{"compound": "Bi2O2Te", "space_group": "I4/mmm", "system": "(101) surface, 3.8 Å film", "method": "DFT-PBEsol", "calculated VBM–CBM gap [eV]": 0.94}